Computed values

According to HSE06, Lu5Se4S [I4/mmm] (-1% biaxial strain in the (001) plane) has a density of states within about 0.2 eV of the Fermi level of 0.284 states/eV per atom.